Computed values

formula, symmetry, system, functional, remark, result
Be4CdSe2Te3, No. 160, -, r2SCAN, -, hole mass (harmonic mean over directions) 0.340 m_e
C4H8N10O8, No. 2, "(010) biaxial strain, ε = -0.8%", rVV10, doubtful, hole mass (harmonic mean over directions) 4.667 m_e
SrHgGeSe4, No. 40, P = 2 GPa, r2SCAN, -, hole mass (harmonic mean over directions) 0.563 m_e
C4H4N6S2, C2/c, at 8 GPa, r2SCAN+D3(BJ), -, hole mass (harmonic mean over directions) 1.859 m_e
NaCl, R3m, +1.5% biaxial strain in the (11-20) plane, r2SCAN, doubtful, hole mass (harmonic mean over directions) 2.600 m_e
COTe, No. 160, under uniaxial strain of -1% in the [11-20] direction, TASK, doubtful, hole mass (harmonic mean over directions) 2.058 m_e
Cd5Mg2S6Se, No. 160, -, PBEsol, -, hole mass (harmonic mean over directions) 0.426 m_e
Cs4Ag2PAs, No. 38, "(100) biaxial strain, ε = -0.8%", PBEsol, -, "hole mass (harmonic mean over directions) 0.880 m_e; energy relative to the unstrained cell 0.564 meV/atom; mean in-plane stress, positive in tension -0.301 GPa"
CsAgO2, Pmmm, -, r2SCAN, doubtful, hole mass (harmonic mean over directions) 1.949 m_e
Ge3Cl2Br4, No. 164, "(0001) biaxial strain, ε = +1.2%", LDA, doubtful, hole mass (harmonic mean over directions) 1.092 m_e
AlAsSiS, No. 156, "(0001) biaxial strain, ε = +0.5%", optB88-vdW, -, hole mass (harmonic mean over directions) 0.528 m_e
Ag2SbInTe4, C2, -, PBEsol, doubtful: it relaxed to a cell whose proportions differ from the given one's by over 8%, hole mass (harmonic mean over directions) 0.615 m_e
GaBN2, No. 39, P = 4 GPa, LDA, doubtful, hole mass (harmonic mean over directions) 1.010 m_e
K2AgCoCl6, P-3m1, -, PBEsol, -, hole mass (harmonic mean over directions) 2.676 m_e; shear modulus (Hill average) 5.91 GPa; Young's modulus (Hill average) 15.58 GPa; elastic constant C11 29.13 GPa; elastic constant C12 9.85 GPa
SnGeSc4Se8, R3m, -, PBEsol, -, hole mass (harmonic mean over directions) 0.743 m_e; median energy of the optical transitions 2.905 eV
tungsten telluride (WTe2), No. 187, "-1.5% biaxial strain parallel to (0001), zero out-of-plane strain", TASK, -, hole mass (harmonic mean over directions) 0.600 m_e
SnSi5N8, No. 216, -, GLLB-SC, doubtful, hole mass (harmonic mean over directions) 1.024 m_e
PbSbAsO6, P312, -, LDA, -, hole mass (harmonic mean over directions) 0.626 m_e
C10H4F2O2S, No. 62, P = 6 GPa, LDA, -, hole mass (harmonic mean over directions) 3.038 m_e
monoclinic ferrocene (C10H10Fe), -, P = 2 GPa, r2SCAN+D3(BJ), doubtful, hole mass (harmonic mean over directions) 9.062 m_e
HfZr2SiC4, No. 156, P = 5 GPa, r2SCAN, doubtful, hole mass (harmonic mean over directions) 1.149 m_e
LaInS2, No. 166, P = 1.5 GPa, r2SCAN, -, hole mass (harmonic mean over directions) 0.371 m_e
HgCd6S7, No. 160, -, r2SCAN, -, hole mass (harmonic mean over directions) 0.387 m_e
Ba5Sb2OTe, P4/mmm, on the lattice of Ba5Sb2OSe, MVS, -, hole mass (harmonic mean over directions) 0.317 m_e
Ta2SnO6, C2/m, -1.6% biaxial strain in the (001) plane, PBEsol, -, "hole mass (harmonic mean over directions) 1.700 m_e; energy relative to the unstrained cell 5.508 meV/atom; mean in-plane stress, positive in tension -3.613 GPa"
Al3Ga3S6TeSe2, No. 8, "(001) biaxial strain, ε = +2%", r2SCAN, -, "hole mass (harmonic mean over directions) 0.836 m_e; energy relative to the unstrained cell 4.529 meV/atom; mean in-plane stress, positive in tension 1.567 GPa"
KGaSnS4, I-4, -, PBEsol, doubtful, hole mass (harmonic mean over directions) 1.231 m_e
Sr2NiPtO6, No. 164, -, WC, -, hole mass (harmonic mean over directions) 2.562 m_e
C6H2F4O2, No. 14, "(010) biaxial strain, ε = +2%", GLLB-SC, doubtful, hole mass (harmonic mean over directions) 8.726 m_e
C5OsSe5, No. 15, constrained to the C5FeSe5 lattice, r2SCAN+rVV10, -, hole mass (harmonic mean over directions) 1.052 m_e
B5P2AsSb2, No. 160, "R3m-type order, 12% pairs of dissimilar atoms", r2SCAN, -, hole mass (harmonic mean over directions) 0.247 m_e; energy relative to the R3m order with 25% unlike pairs 0.350 meV/atom
delafossite AgInO2, R-3m, -3% biaxial strain in the (11-20) plane, GAM, doubtful, hole mass (harmonic mean over directions) 1.484 m_e